Computed values

With DFT (LDA), we obtain for a neutral nitrogen vacancy (V_N) (site 3 of 4) in Sn3Ge2SiN8 in R3m (56-atom cell, from the pure elements) (remark: doubtful: it includes the strain energy of another functional's geometry) a defect formation energy of 2.57 eV.

With rVV10, we obtain for a neutral sulfur vacancy (V_S) (site 3 of 7) in ZrSn3S7Te in P3m1 (36-atom cell, from the pure elements) (remark: doubtful: this method may have relaxed the cell to another structure than the given one) a defect formation energy of 1.26 eV.

Calculations on a neutral C vacancy (next to 3 Mo and 3 Ta) in TaNbMo2C2 in P3m1 (24-atom cell, from the pure elements) with BLYP (remark: doubtful: it includes the strain energy of another functional's geometry) yield a defect formation energy of 2.12 eV.

Calculations on a neutral lead vacancy (V_Pb) (site 3 of 3) in Pb6SnS7 in Immm (28-atom cell, from the pure elements) with DFT (LDA) yield a defect formation energy of 1.92 eV.

Calculations on neutral antisite tungsten on the manganese sublattice (W_Mn) in WCrMn4 in F-43m (24-atom cell, from the pure elements) with DFT-PBEsol (remark: doubtful: the cells may differ in a second way, such as a distortion that only some of them made, so their differences needn't come from the stated change) yield a defect formation energy of 1.45 eV.

Calculations on a neutral silicon vacancy (V_Si) in Ag3SiTe4 in Pmn2_1 (32-atom cell, from the pure elements) with DFT-r2SCAN (remark: doubtful: it includes the strain energy of another functional's geometry) yield a defect formation energy of 1.61 eV.

With DFT-HSE06, we obtain for a neutral antimony vacancy (V_Sb) (site 7 of 7) in In3Ga4Sb7 in P1 (28-atom cell, from the pure elements) (remark: doubtful: it includes the strain energy of another functional's geometry) a defect formation energy of 2.86 eV.

Calculations on a neutral Ga vacancy (next to 5 Ga) in SrCuGa6 in P4/mmm (32-atom cell, from the pure elements) with optB88-vdW (remark: doubtful: it includes the strain energy of another functional's geometry) yield a defect formation energy of 0.52 eV.

Calculations on a neutral calcium vacancy (V_Ca) in a sheet of CaPS3 (40-atom cell, from the pure elements) with PBEsol+D3 (remark: doubtful: it includes the strain energy of another functional's geometry) yield a defect formation energy of 7.04 eV.

Calculations on a neutral arsenic vacancy (V_As) (site 3 of 4) in Al3As2Sb in Pm (48-atom cell, from the pure elements) with PET-OMat-S+D3(BJ) (machine-learned potential) yield a defect formation energy of 3.75 eV.

With DFT-r2SCAN, we obtain for neutral hydrogen in an interstitial position (H_i) in Ca4Al3Si in Pmm2 (32-atom cell, from the pure elements) a defect formation energy of -0.55 eV.

Calculations on neutral antisite iron on the gallium sublattice (Fe_Ga) in Sc3FeGa3Sn2 in P-62m (27-atom cell, from the pure elements) with r2SCAN+rVV10 (remark: doubtful) yield a defect formation energy of 0.61 eV.